First-principles data

Formula; Symmetry; Method; Hole density of states mass [m_e]; Effective density of valence states at 300 K [per cm³]; Distance to the next valence band [eV]
BiInSn2Te5; Cmc21; r2SCAN+rVV10; 2.6; 1e+20; 0.00